HSE06 with independent particles gives sodium gallate (No. 166) (wavelength: 589) an α_HSE06(589 nm) of 0 per μm, a HSE06 high-frequency dielectric constant in the independent-particle approximation of 3.06 and a Vd (HSE06 bands) of 52.4.

HSE06 with independent particles gives bismuth(III) oxide (No. 56) (wavelength: 589) an α_HSE06(589 nm) of 0 per μm, a HSE06 high-frequency dielectric constant in the independent-particle approximation of 4.44 and a Vd (HSE06 bands) of 19.9.

HSE06 with independent particles gives Ba3In4O9 (No. 155) (wavelength: 589) an α_HSE06(589 nm) of 0 per μm, a HSE06 high-frequency dielectric constant in the independent-particle approximation of 3.83 and a Vd (HSE06 bands) of 29.5.

HSE06 with independent particles predicts that Sr(N3)2 (Fddd) (wavelength: 589) has an α_HSE06(589 nm) of 0 per μm, a HSE06 high-frequency dielectric constant in the independent-particle approximation of 3.37 and a Vd (HSE06 bands) of 26.2.

HSE06 with independent particles gives yttrium oxytelluride (No. 139) (wavelength: 589) an α_HSE06(589 nm) of 0 per μm and a HSE06 high-frequency dielectric constant in the independent-particle approximation of 6.00.